{"formula": "Sr/W co-substituted ZrO2 (monoclinic, P21/c) with cation fractions of 3.12% and 3.12%, respectively", "case": "stress-free, one quasi-random Zr30SrWO64 cell", "xc": "r2SCAN+rVV10", "⟨ε^S⟩, static relative permittivity": 20.7, "ε_min^S (static, smallest principal value)": 16.7, "intermediate principal low-frequency dielectric constant at constant strain, ionic plus electronic": 21.8, "largest eigenvalue of the static dielectric tensor at fixed strain": 23.5}